DFT results

| crystal | case | functional | remark | core-level C 1s binding-energy shift (relative to C bonded to 3 H and N in gaseous Sn(NMe2)4) [eV] |
|---|---|---|---|---|
| (101)-oriented α-cristobalite SiO2 with a single-silanol surface concentration of 4.9 × 10¹⁴ cm⁻² | C atom (in C4H12N2Sn; bonded to 3 H and N; C-N 1.46 Å; one of 3 alike) of the adsorbed product of the step O-Sn(NMe2)3* + H → O-Sn(NMe2)2* + HNMe2 (earlier: Sn(NMe2)4 binds at O-H and loses NMe2 as HNMe2), surface coverage 0.61 nm⁻² | HSE06 ΔSCF on r2SCAN+rVV10 geometries | not checked against measurements; the product may have lower forms | 0.39 |